Simulation summary

Task: estimate the LAK on r2SCAN geometries result for an O atom (neighbours Ga at 1.87 Å (which has 3 O), In at 2.17 Å (6 O), In at 2.21 Å (6 O); 2.49 Å from the defect) at an O vacancy (charge +1; the missing O was bonded to 1 In and 2 Ga; nearest metals Ga at 1.8 Å, Ga at 2.0 Å, In at 2.3 Å, In at 3.3 Å and Ga at 3.5 Å) in amorphous InGaO_x (In/Ga = 1/2) (remark: not checked against measurements; a learned potential made the glass; it may ionize in a larger cell; this form is never the stable one in HSE06).
Answer: isotropic ¹⁷O hyperfine coupling -89.0 MHz, principal ¹⁷O hyperfine value (smallest in size) -76.0 MHz, principal ¹⁷O hyperfine value (middle in size) -76.0 MHz and principal ¹⁷O hyperfine value (largest in size) -116 MHz

Q: What does LAK on r2SCAN geometries give for an O atom (neighbours Zn at 2.16 Å (which has 5 O), In at 2.18 Å (5 O), In at 2.20 Å (5 O), In at 2.26 Å (5 O); 2.82 Å from the defect) at an O vacancy (charge +1; the missing O was bonded to 4 In; nearest metals In at 2.2 Å, In at 2.3 Å, In at 2.4 Å, In at 2.5 Å and In at 3.2 Å) in amorphous In-Ga-Zn oxide (In:Ga:Zn = 4:2:3) (remark: not checked against measurements; a learned potential made the glass; it may ionize in a larger cell; this form is never the stable one in HSE06)?
A: The isotropic ¹⁷O hyperfine coupling is -78.0 MHz, the principal ¹⁷O hyperfine value (smallest in size) is -71.0 MHz, the principal ¹⁷O hyperfine value (middle in size) is -71.0 MHz and the principal ¹⁷O hyperfine value (largest in size) is -91.0 MHz.

Q: What does DFT-r2SCAN give for an O atom (neighbours Ga at 1.96 Å (which has 4 O), Ga at 2.00 Å (3 O), Ga at 2.11 Å (4 O), Ga at 2.14 Å (5 O); 3.16 Å from the defect) at an O vacancy holding one H (charge 0; as H on metal; the missing O was bonded to 2 Ga and 2 Zn; nearest metals Zn at 1.7 Å, Ga at 2.1 Å, Zn at 2.4 Å, Ga at 2.5 Å and Ga at 3.5 Å) in amorphous GaZnO_x (Ga/Zn = 2/1) (remark: not checked against measurements; a learned potential made the glass; this form is never the stable one in HSE06)?
A: The isotropic ¹⁷O hyperfine coupling is -152 MHz, the principal ¹⁷O hyperfine value (smallest in size) is -135 MHz, the principal ¹⁷O hyperfine value (middle in size) is -136 MHz and the principal ¹⁷O hyperfine value (largest in size) is -185 MHz.

Task: estimate the LAK on r2SCAN geometries result for an O atom (neighbours Ga at 1.80 Å (which has 3 O), Zn at 2.08 Å (5 O), Zn at 2.13 Å (4 O); 2.07 Å from the defect) at an O vacancy (charge +1; the missing O was bonded to 1 In, 1 Ga and 2 Zn; nearest metals Ga at 1.6 Å, In at 2.1 Å, Zn at 2.2 Å, Zn at 2.9 Å and Zn at 2.9 Å) in amorphous In-Ga-Zn oxide (In:Ga:Zn = 5:1:6) (remark: not checked against measurements; a learned potential made the glass; it may ionize in a larger cell; this form is never the stable one in HSE06).
Answer: isotropic ¹⁷O hyperfine coupling -47.8 MHz, principal ¹⁷O hyperfine value (smallest in size) -31.9 MHz, principal ¹⁷O hyperfine value (middle in size) -32.4 MHz and principal ¹⁷O hyperfine value (largest in size) -79.1 MHz

Q: What does HSE06 on r2SCAN geometries give for an O atom (neighbours Ga at 1.97 Å (which has 3 O), In at 2.20 Å (5 O), In at 2.23 Å (4 O), In at 2.37 Å (6 O); 2.64 Å from the defect) at an O vacancy (charge +1; the missing O was bonded to 1 In, 1 Ga and 2 Zn; nearest metals Ga at 1.8 Å, Zn at 1.9 Å, In at 2.5 Å, Zn at 2.8 Å and Ga at 3.6 Å) in a-InGaZnO₄ cooled at a rate of 3 × 10¹² K/s (remark: not checked against measurements; a learned potential made the glass; it may ionize in a larger cell; this form is never the stable one in HSE06)?
A: The isotropic ¹⁷O hyperfine coupling is -98.0 MHz, the principal ¹⁷O hyperfine value (smallest in size) is -89.0 MHz, the principal ¹⁷O hyperfine value (middle in size) is -90.0 MHz and the principal ¹⁷O hyperfine value (largest in size) is -116 MHz.

Q: What does LAK on r2SCAN geometries give for an O atom (neighbours In at 2.15 Å (which has 6 O), In at 2.18 Å (5 O), In at 2.20 Å (4 O), In at 2.56 Å (6 O); 3.33 Å from the defect) at an O vacancy (charge +1; the missing O was bonded to 3 In; nearest metals In at 2.1 Å, In at 2.5 Å, In at 2.6 Å, In at 3.1 Å and In at 3.3 Å) in amorphous InZnO_x (In/Zn = 5/1) (remark: not checked against measurements; a learned potential made the glass; it may ionize in a larger cell; this form is never the stable one in HSE06)?
A: The isotropic ¹⁷O hyperfine coupling is -77.0 MHz, the principal ¹⁷O hyperfine value (smallest in size) is -67.0 MHz, the principal ¹⁷O hyperfine value (middle in size) is -67.0 MHz and the principal ¹⁷O hyperfine value (largest in size) is -96.0 MHz.

Q: What does HSE06 on r2SCAN geometries give for an O atom (neighbours Ga at 1.82 Å (which has 4 O), Ga at 1.88 Å (4 O), Ga at 1.98 Å (5 O); 2.35 Å from the defect) at interstitial H (charge 0; as unbonded H; nearest metals Ga at 2.4 Å, Ga at 2.7 Å, Ga at 2.8 Å, Ga at 2.9 Å and Ga at 3.0 Å) in amorphous Ga₂O₃ (a-Ga₂O₃) (remark: a learned potential made the glass; this form is never the stable one in HSE06)?
A: The isotropic ¹⁷O hyperfine coupling is -39.0 MHz, the principal ¹⁷O hyperfine value (smallest in size) is -29.9 MHz, the principal ¹⁷O hyperfine value (middle in size) is -30.6 MHz and the principal ¹⁷O hyperfine value (largest in size) is -56.6 MHz.

Task: estimate the DFT-r2SCAN result for an O atom (neighbours Ga at 1.86 Å (which has 4 O), Zn at 2.00 Å (4 O), In at 2.23 Å (5 O); H at 2.20 Å; 2.2 Å from the defect) at interstitial H (charge 0; as H on metal; nearest metals Zn at 1.7 Å, Zn at 1.9 Å, In at 2.7 Å, Ga at 3.1 Å and In at 3.3 Å) in amorphous In-Ga-Zn oxide (In:Ga:Zn = 3:1:2) (remark: a learned potential made the glass; the structure isn't a minimum in HSE06; this form is never the stable one in HSE06).
Answer: isotropic ¹⁷O hyperfine coupling -74.0 MHz, principal ¹⁷O hyperfine value (smallest in size) -41.0 MHz, principal ¹⁷O hyperfine value (middle in size) -42.0 MHz and principal ¹⁷O hyperfine value (largest in size) -139 MHz

Task: estimate the LAK on r2SCAN geometries result for an O atom (neighbours Zn at 1.96 Å (which has 4 O), Zn at 2.01 Å (4 O), Zn at 2.06 Å (4 O), Zn at 2.08 Å (4 O); 2.47 Å from the defect) with the most spin in its sphere at interstitial H (charge 0; as H on metal; nearest metals Zn at 1.7 Å, Zn at 1.8 Å, Zn at 3.0 Å, Zn at 3.2 Å and Zn at 3.3 Å) in amorphous GaZnO_x (Ga/Zn = 1/5) (remark: a learned potential made the glass; this form is never the stable one in HSE06).
Answer: isotropic ¹⁷O hyperfine coupling -41.0 MHz, principal ¹⁷O hyperfine value (smallest in size) -12.0 MHz, principal ¹⁷O hyperfine value (middle in size) -13.0 MHz and principal ¹⁷O hyperfine value (largest in size) -100 MHz

Q: What does HSE06 on r2SCAN geometries give for an O atom (neighbours Ga at 1.87 Å (which has 4 O), In at 2.06 Å (5 O), In at 2.18 Å (4 O); 2.77 Å from the defect) at an O vacancy (charge +1; the missing O was bonded to 3 In and 1 Zn; nearest metals In at 2.0 Å, Zn at 2.0 Å, In at 2.4 Å, In at 2.8 Å and Zn at 3.7 Å) in amorphous multicomponent oxide with In, Ga and Zn cations in a mole ratio of 1:1:2 (remark: not checked against measurements; a learned potential made the glass; this form is never the stable one in HSE06)?
A: The isotropic ¹⁷O hyperfine coupling is -116 MHz, the principal ¹⁷O hyperfine value (smallest in size) is -103 MHz, the principal ¹⁷O hyperfine value (middle in size) is -103 MHz and the principal ¹⁷O hyperfine value (largest in size) is -141 MHz.

Q: What does LAK on r2SCAN geometries give for an O atom (neighbours Zn at 1.95 Å (which has 3 O), Zn at 1.96 Å (4 O), In at 2.18 Å (4 O); 2.54 Å from the defect) at an O vacancy (charge +1; the missing O was bonded to 1 In and 2 Zn; nearest metals Zn at 1.5 Å, In at 2.0 Å, Zn at 2.6 Å, Zn at 3.3 Å and Zn at 3.4 Å) in amorphous In-Ga-Zn oxide (In:Ga:Zn = 2:1:3) (remark: not checked against measurements; a learned potential made the glass; it may ionize in a larger cell; this form is never the stable one in HSE06)?
A: The isotropic ¹⁷O hyperfine coupling is -118 MHz, the principal ¹⁷O hyperfine value (smallest in size) is -99.0 MHz, the principal ¹⁷O hyperfine value (middle in size) is -99.0 MHz and the principal ¹⁷O hyperfine value (largest in size) is -155 MHz.

Q: What does HSE06 on r2SCAN geometries give for an O atom (neighbours Zn at 1.92 Å (which has 4 O), In at 2.06 Å (4 O), In at 2.16 Å (6 O), Zn at 2.22 Å (5 O); 2.39 Å from the defect) at interstitial H (charge 0; as H on metal; nearest metals Zn at 1.7 Å, In at 2.0 Å, Zn at 2.3 Å, In at 2.8 Å and In at 2.9 Å) in amorphous In-Zn oxide (In:Zn = 1:2) (remark: a learned potential made the glass; the structure isn't a minimum in HSE06; this form is never the stable one in HSE06)?
A: The isotropic ¹⁷O hyperfine coupling is -19.9 MHz, the principal ¹⁷O hyperfine value (smallest in size) is 1.3 MHz, the principal ¹⁷O hyperfine value (middle in size) is 1.4 MHz and the principal ¹⁷O hyperfine value (largest in size) is -62.4 MHz.

Q: What does HSE06 on r2SCAN geometries give for an O atom (neighbours Zn at 1.89 Å (which has 3 O), Zn at 1.95 Å (4 O), Zn at 1.96 Å (4 O), Zn at 2.06 Å (4 O); 2.47 Å from the defect) at interstitial H (charge 0; as H on metal; nearest metals Zn at 1.8 Å, Zn at 1.9 Å, Zn at 2.2 Å, Zn at 2.6 Å and Zn at 2.8 Å) in amorphous Ga-Zn oxide (Ga:Zn = 1:1) (remark: a learned potential made the glass; the structure isn't a minimum in HSE06; this form is never the stable one in HSE06)?
A: The isotropic ¹⁷O hyperfine coupling is -20.5 MHz, the principal ¹⁷O hyperfine value (smallest in size) is 2.9 MHz, the principal ¹⁷O hyperfine value (middle in size) is 3.3 MHz and the principal ¹⁷O hyperfine value (largest in size) is -67.6 MHz.

Q: What does DFT-r2SCAN give for an O atom (neighbours Ga at 1.78 Å (which has 3 O), Zn at 1.90 Å (4 O), In at 2.24 Å (6 O); 3.06 Å from the defect) at an O vacancy (charge +1; the missing O was bonded to 1 In, 1 Ga and 1 Zn; nearest metals Ga at 1.7 Å, In at 2.0 Å, Zn at 2.5 Å, Ga at 3.2 Å and Ga at 3.5 Å) in amorphous In-Ga-Zn oxide (In:Ga:Zn = 1:4:1) (remark: not checked against measurements; a learned potential made the glass; this form is never the stable one in HSE06)?
A: The isotropic ¹⁷O hyperfine coupling is -23.9 MHz, the principal ¹⁷O hyperfine value (smallest in size) is -8.6 MHz, the principal ¹⁷O hyperfine value (middle in size) is -9.4 MHz and the principal ¹⁷O hyperfine value (largest in size) is -53.8 MHz.

Task: estimate the DFT-r2SCAN result for an O atom (neighbours Zn at 1.90 Å (which has 3 O), Zn at 1.97 Å (4 O), Zn at 2.01 Å (4 O), Zn at 2.04 Å (3 O); 2.48 Å from the defect) at an O vacancy (charge +1; the missing O was bonded to 4 Zn; nearest metals Zn at 1.7 Å, Zn at 1.7 Å, Zn at 2.2 Å, Zn at 3.2 Å and Zn at 3.3 Å) in amorphous GaZnO_x (Ga/Zn = 1/2) (remark: not checked against measurements; a learned potential made the glass; the structure isn't a minimum in HSE06; this form is never the stable one in HSE06).
Answer: isotropic ¹⁷O hyperfine coupling -37.4 MHz, principal ¹⁷O hyperfine value (smallest in size) -27.2 MHz, principal ¹⁷O hyperfine value (middle in size) -27.3 MHz and principal ¹⁷O hyperfine value (largest in size) -57.8 MHz

Q: What does DFT-r2SCAN give for an O atom (neighbours Zn at 1.99 Å (which has 4 O), Zn at 2.06 Å (5 O), In at 2.12 Å (5 O), In at 2.18 Å (4 O); 3.13 Å from the defect) at an O vacancy (charge +1; the missing O was bonded to 1 In and 3 Zn; nearest metals In at 1.9 Å, Zn at 2.2 Å, Zn at 2.5 Å, Zn at 2.5 Å and In at 3.3 Å) in amorphous In-Zn oxide (In:Zn = 1:3) (remark: not checked against measurements; a learned potential made the glass; it may ionize in a larger cell; this form is never the stable one in HSE06)?
A: The isotropic ¹⁷O hyperfine coupling is -78.0 MHz, the principal ¹⁷O hyperfine value (smallest in size) is -69.0 MHz, the principal ¹⁷O hyperfine value (middle in size) is -70.0 MHz and the principal ¹⁷O hyperfine value (largest in size) is -93.0 MHz.

Q: What does DFT-r2SCAN give for an O atom (neighbours Zn at 1.97 Å (which has 4 O), In at 2.09 Å (5 O), In at 2.09 Å (3 O); 3.5 Å from the defect) at an O vacancy holding one H (charge 0; as H on metal; the missing O was bonded to 1 In and 2 Ga; nearest metals In at 1.9 Å, Zn at 2.0 Å, In at 2.4 Å, In at 2.5 Å and Ga at 3.4 Å) in amorphous multicomponent oxide with In, Ga and Zn cations in a mole ratio of 4:1:1 (remark: not checked against measurements; a learned potential made the glass; the structure isn't a minimum in HSE06; this form is never the stable one in HSE06)?
A: The isotropic ¹⁷O hyperfine coupling is -35.3 MHz, the principal ¹⁷O hyperfine value (smallest in size) is -22.9 MHz, the principal ¹⁷O hyperfine value (middle in size) is -23.3 MHz and the principal ¹⁷O hyperfine value (largest in size) is -59.7 MHz.

Task: estimate the HSE06 on r2SCAN geometries result for an O atom (neighbours Ga at 1.88 Å (which has 4 O), Ga at 1.88 Å (3 O), Ga at 1.97 Å (5 O); 2.94 Å from the defect) at an O vacancy (charge +1; the missing O was bonded to 1 In and 2 Ga; nearest metals Ga at 1.8 Å, Ga at 2.0 Å, In at 2.1 Å, Ga at 3.6 Å and Ga at 3.6 Å) in amorphous InGaO_x (In/Ga = 1/5) (remark: not checked against measurements; a learned potential made the glass; this form is never the stable one in HSE06).
Answer: isotropic ¹⁷O hyperfine coupling -40.2 MHz, principal ¹⁷O hyperfine value (smallest in size) -30.5 MHz, principal ¹⁷O hyperfine value (middle in size) -30.8 MHz and principal ¹⁷O hyperfine value (largest in size) -59.4 MHz

Q: What does DFT-r2SCAN give for an O atom (neighbours Ga at 1.92 Å (which has 4 O), In at 2.14 Å (4 O), In at 2.17 Å (6 O); 1.97 Å from the defect) at an O vacancy holding one H (charge 0; as H on metal; the missing O was bonded to 1 In and 2 Ga; nearest metals In at 1.7 Å, Ga at 1.8 Å, In at 2.7 Å, Ga at 2.8 Å and Ga at 3.3 Å) in amorphous multicomponent oxide with In, Ga and Zn cations in a mole ratio of 1:2:1 (remark: not checked against measurements; a learned potential made the glass; it may ionize in a larger cell; this form is never the stable one in HSE06)?
A: The isotropic ¹⁷O hyperfine coupling is -66.0 MHz, the principal ¹⁷O hyperfine value (smallest in size) is -50.0 MHz, the principal ¹⁷O hyperfine value (middle in size) is -51.0 MHz and the principal ¹⁷O hyperfine value (largest in size) is -96.0 MHz.

Task: estimate the LAK on r2SCAN geometries result for an O atom (neighbours Zn at 1.90 Å (which has 2 O), Zn at 2.08 Å (4 O), Zn at 2.12 Å (4 O), Zn at 2.18 Å (4 O), Zn at 2.23 Å (5 O); 3.05 Å from the defect) at an O vacancy (charge +1; the missing O was bonded to 1 Ga and 3 Zn; nearest metals Zn at 1.7 Å, Zn at 2.0 Å, Zn at 2.6 Å, Ga at 2.7 Å and Ga at 3.4 Å) in amorphous multicomponent oxide with In, Ga and Zn cations in a mole ratio of 1:3:6 (remark: not checked against measurements; a learned potential made the glass; this form is never the stable one in HSE06).
Answer: isotropic ¹⁷O hyperfine coupling -45.2 MHz, principal ¹⁷O hyperfine value (smallest in size) -34.5 MHz, principal ¹⁷O hyperfine value (middle in size) -35.0 MHz and principal ¹⁷O hyperfine value (largest in size) -66.0 MHz

Task: estimate the HSE06 on r2SCAN geometries result for an O atom (neighbours Ga at 1.90 Å (which has 4 O), Zn at 2.03 Å (4 O), Ga at 2.03 Å (5 O), In at 2.19 Å (5 O); 2.37 Å from the defect) at an O vacancy (charge +1; the missing O was bonded to 1 In and 2 Ga; nearest metals Ga at 1.8 Å, In at 2.1 Å, Ga at 2.6 Å, Ga at 3.4 Å and Ga at 3.7 Å) in amorphous multicomponent oxide with In, Ga and Zn cations in a mole ratio of 2:3:1 (remark: not checked against measurements; a learned potential made the glass; this form is never the stable one in HSE06).
Answer: isotropic ¹⁷O hyperfine coupling -92.0 MHz, principal ¹⁷O hyperfine value (smallest in size) -84.0 MHz, principal ¹⁷O hyperfine value (middle in size) -84.0 MHz and principal ¹⁷O hyperfine value (largest in size) -107 MHz

Task: estimate the DFT-r2SCAN result for an O atom (neighbours Zn at 2.01 Å (which has 4 O), In at 2.14 Å (6 O), In at 2.16 Å (5 O), Ga at 2.32 Å (4 O); 2.41 Å from the defect) at an O vacancy (charge +1; the missing O was bonded to 1 In, 1 Ga and 2 Zn; nearest metals Ga at 1.9 Å, Zn at 2.2 Å, Zn at 2.2 Å, In at 2.4 Å and In at 3.5 Å) in amorphous In-Ga-Zn oxide (In:Ga:Zn = 3:2:1) (remark: not checked against measurements; a learned potential made the glass; it may ionize in a larger cell; this form is never the stable one in HSE06).
Answer: isotropic ¹⁷O hyperfine coupling -83.0 MHz, principal ¹⁷O hyperfine value (smallest in size) -66.0 MHz, principal ¹⁷O hyperfine value (middle in size) -67.0 MHz and principal ¹⁷O hyperfine value (largest in size) -115 MHz

Task: estimate the DFT-r2SCAN result for an O atom (neighbours Ga at 1.89 Å (which has 4 O), Ga at 1.94 Å (4 O), In at 2.18 Å (5 O), Zn at 2.28 Å (4 O); 2.11 Å from the defect) at an O vacancy (charge +1; the missing O was bonded to 1 In, 1 Ga and 1 Zn; nearest metals Zn at 1.7 Å, Ga at 1.9 Å, In at 2.6 Å, Ga at 3.0 Å and Ga at 3.0 Å) in amorphous multicomponent oxide with In, Ga and Zn cations in a mole ratio of 1:3:2 (remark: not checked against measurements; a learned potential made the glass; this form is never the stable one in HSE06).
Answer: isotropic ¹⁷O hyperfine coupling -74.4 MHz, principal ¹⁷O hyperfine value (smallest in size) -66.5 MHz, principal ¹⁷O hyperfine value (middle in size) -66.8 MHz and principal ¹⁷O hyperfine value (largest in size) -89.8 MHz

Task: estimate the DFT-r2SCAN result for an O atom (neighbours Ga at 1.85 Å (which has 3 O), Ga at 1.91 Å (5 O), Zn at 1.95 Å (4 O); 2.86 Å from the defect) at an O vacancy (charge +1; the missing O was bonded to 3 Ga; nearest metals Ga at 1.7 Å, Ga at 1.8 Å, Ga at 2.3 Å, Ga at 3.4 Å and Ga at 3.4 Å) in amorphous GaZnO_x (Ga/Zn = 5/1) (remark: not checked against measurements; a learned potential made the glass; this form is never the stable one in HSE06).
Answer: isotropic ¹⁷O hyperfine coupling -60.0 MHz, principal ¹⁷O hyperfine value (smallest in size) -45.5 MHz, principal ¹⁷O hyperfine value (middle in size) -46.2 MHz and principal ¹⁷O hyperfine value (largest in size) -88.2 MHz